Simulation summary

At the CCSD(T)//ωB97X-D3(BJ) level, the formation of SiH2N(CH3)2 and CHF3 from SiH3N(CH3)2 and CF3 via gas-phase abstraction (remark: the same calculation in ωB97M-V missed its lab check on activation energies) shows an activation enthalpy at 298 K (from separated reactants, doublet path) of 17.0 kJ/mol.

According to ωB97M-V//ωB97X-D3(BJ), the reaction of Al(CH3)2Cl with HBr to form Al(CH3)BrCl and CH4 in the gas phase (remark: this method missed its lab check on activation energies) has an activation enthalpy at 298 K (from separated reactants, singlet path) of 9.3 kJ/mol.

At the r2SCAN-D4//ωB97X-D3(BJ) level, the gas-phase abstraction Rh(Me-amd)(CO)2 + CH3 → Rh(CH3NC(CH2)NCH3)(CO)2 + CH4 (Me-amd: N,N'-dimethylacetamidinate) (remark: the same calculation in ωB97M-V missed its lab check on activation energies) shows an activation enthalpy at 298 K (from separated reactants, doublet path) of 22.5 kJ/mol.

At the r2SCAN-D4//ωB97X-D3(BJ) level, the reaction of Ta(CH3)2Cl2F with HF to form Ta(CH3)Cl2F2 and CH4 in the gas phase (remark: the same calculation in ωB97M-V missed its lab check on activation energies) shows an activation enthalpy at 298 K (from separated reactants, singlet path) of -4.8 kJ/mol.

According to PBE0-D3(BJ)//ωB97X-D3(BJ), the gas-phase ligand exchange CrO2Cl2 + Al(N(CH3)2)3 → CrO2(N(CH3)2)Cl + Al(N(CH3)2)2Cl (remark: not checked against measurements; part of the path wasn't followed, so the barrier may be higher) has an activation enthalpy at 298 K (from separated reactants, singlet path) of -32.1 kJ/mol.

According to PW6B95-D3(BJ)//ωB97X-D3(BJ), the gas-phase oxidative addition of Si2H6 to Ir(Me-amd)(CO)2, giving Ir(Me-amd)(SiH3)2(CO)2 (Me-amd: N,N'-dimethylacetamidinate) (remark: the same calculation in ωB97M-V missed its lab check on activation energies) has an activation enthalpy at 298 K (from separated reactants, singlet path) of 36.0 kJ/mol.

At the PBE0-D3(BJ)//ωB97X-D3(BJ) level, the formation of BCl2 and GeH3Cl from BCl3 and GeH3 via gas-phase abstraction (remark: the same calculation in ωB97M-V missed its lab check on activation energies; the saddle lies below the separated products) shows an activation enthalpy at 298 K (from separated reactants, doublet path) of 76.4 kJ/mol.

According to PW6B95-D3(BJ)//ωB97X-D3(BJ), the gas-phase EtCp protonolysis (EtCp)Rh(CO)2 + HCl → RhCl(CO)2 + EtCpH (EtCpH: 1-ethylcyclopentadiene) (remark: the same calculation in ωB97M-V missed its lab check on activation energies; the saddle lies below the separated products) has an activation enthalpy at 298 K (from separated reactants, singlet path) of 92.0 kJ/mol.

At the r2SCAN-D4//ωB97X-D3(BJ) level, the reaction of Ga(CH3)2F with HF to form Ga(CH3)F2 and CH4 in the gas phase (remark: the same calculation in ωB97M-V missed its lab check on activation energies) shows an activation enthalpy at 298 K (from separated reactants, singlet path) of 6.6 kJ/mol.

At the r2SCAN-D4//ωB97X-D3(BJ) (ωB97X-V for some structures) level, the gas-phase protolysis Ni(dmap)2 + CH3OH → Ni(CH3O)(dmap) + Hdmap (Hdmap: 1-dimethylamino-2-propanol, dmap: 1-dimethylamino-2-propoxide) (remark: the same calculation in ωB97M-V missed its lab check on activation energies; the saddle lies below the separated products; spin-contaminated) shows an activation enthalpy at 298 K (from separated reactants, singlet path) of 17.2 kJ/mol.

At the r2SCAN-D4//ωB97X-D3(BJ) level, the formation of MoCl3 and GeH3Cl from MoCl4 and GeH3 via gas-phase abstraction (remark: the same calculation in ωB97M-V missed its lab check on activation energies) shows an activation enthalpy at 298 K (from separated reactants, quartet path) of -14.1 kJ/mol.

According to ωB97M-V//ωB97X-D3(BJ), the reaction of Nb(CH3O)2Cl3 with CH3OH to form Nb(CH3O)3Cl2 and HCl in the gas phase (remark: this method missed its lab check on activation energies) has an activation enthalpy at 298 K (from separated reactants, singlet path) of -7.1 kJ/mol.

According to PBE0-D3(BJ)//ωB97X-D3(BJ), the gas-phase ligand exchange PtH2(CH3)Cp + SiH4 → PtH3Cp + SiH3CH3 (remark: not checked against measurements; part of the path wasn't followed, so the barrier may be higher; a far lower saddle may exist) has an activation enthalpy at 298 K (from separated reactants, singlet path) of 158.6 kJ/mol.

At the r2SCAN-D4//ωB97X-D3(BJ) level, the gas-phase protolysis Ta(CH3O)(CH3)2Cl2 + CH3OH → Ta(CH3O)2(CH3)Cl2 + CH4 (remark: the same calculation in ωB97M-V missed its lab check on activation energies) shows an activation enthalpy at 298 K (from separated reactants, singlet path) of 3.0 kJ/mol.

According to ωB97M-V//ωB97X-D3(BJ), the reaction of GeCl2(OH)2 with H2O to form GeCl(OH)3 and HCl in the gas phase (remark: this method missed its lab check on activation energies; part of the path wasn't followed, so the barrier may be higher) has an activation enthalpy at 298 K (from separated reactants, singlet path) of 44.8 kJ/mol.

At the PBE0-D3(BJ)//ωB97X-D3(BJ) level, the gas-phase abstraction Cu(P(CH3)3)(acac) + CH3 → Cu(P(CH2)(CH3)2)(acac) + CH4 (acac: acetylacetonate) (remark: the same calculation in ωB97M-V missed its lab check on activation energies) shows an activation enthalpy at 298 K (from separated reactants, doublet path) of 30.0 kJ/mol.